gaseous BCl3(PMe3) (name: trichloro(trimethylphosphine)boron) was studied in ωB97M-V//ωB97X-D3(BJ) (remark: the ion is at best metastable), where its B 2p share of the extra electron's orbital in the fragmented anion equals 38 %, its Cl 3p share of the extra electron's orbital in the fragmented anion equals 27 %, its B 2s share of the extra electron's orbital in the fragmented anion equals 18 %, its share of the extra electron's orbital in the fragmented anion that lies outside the free atoms' occupied shells equals 16 % and its root-mean-square radius of the extra electron's orbital in the fragmented anion equals 1.8 Å.